Computed values

* ZnGaNOF6 (Pnma): r2SCAN+rVV10 magnetic moment 0.0 μ_B/atom
* Pr(SH)₂Br (P2₁/m, No. 11): DFT-r2SCAN (remark: 4f moments left out) magnetic moment 0.0 μ_B/atom
* Ni₅MnTi₂O₁₂ (P1, No. 1): r2SCANh (remark: the magnetic order is undecided) magnetic moment 0.0 μ_B/atom
* Ti₃BeB₅ (Cmcm, No. 63): DFT-r2SCAN (remark: the magnetic order is undecided) magnetic moment 0.1 μ_B/atom
* V₂B₂N₂(BF₄)F₃ (P6̄c2, No. 188): r2SCAN+U+rVV10 (remark: the magnetic order is undecided) magnetic moment 0.0 μ_B/atom
* Ti₂N₂F (I4/mmm, No. 139): DFT-PBEsol magnetic moment 0.0 μ_B/atom
* Li₂Sn₂S₃ (C2/m, No. 12): r2SCAN+rVV10 magnetic moment 0.0 μ_B/atom
* Ca2Sn3Si3O11 (P-6): r2SCAN+rVV10 magnetic moment 0.0 μ_B/atom
* MgAl₇O (P4/nmm, No. 129): DFT-r2SCAN magnetic moment 0.0 μ_B/atom
* Li₃Y₃Se₂O₁₂ (Ia3̄d, No. 230): DFT-HSE06 magnetic moment 0.0 μ_B/atom
* BaSbO₃ (R3̄, No. 148): r2SCAN+rVV10 magnetic moment 0.0 μ_B/atom
* Hf₂As₃Se (P4mm, No. 99): r2SCAN+rVV10 magnetic moment 0.0 μ_B/atom
* Pd₄CdSi₃ (Pmn2₁, No. 31): DFT-r2SCAN magnetic moment 0.0 μ_B/atom
* Hg₃HfTe₂Br₆ (P3̄m1, No. 164): r2SCAN+rVV10 magnetic moment 0.0 μ_B/atom
* SeOClF (Pca21): r2SCAN+D4 magnetic moment 0.0 μ_B/atom
* Bi2O2(TeO3) (C2/c): r2SCAN+rVV10 magnetic moment 0.0 μ_B/atom